DFT results

formula; theory; intrinsic Seebeck coefficient at 600 K [μV/K]
γ′-GaSe; r2SCAN+SOC; -357